Computed values

When BaPbTe₂ [R3m] is calculated with PBEsol, the V/N is 37.6 Å³ per atom.